Calculated properties

tetragonal Na₂RbS₄Sb (No. 121); r²SCAN+rVV10; formation energy: -1.00 eV/atom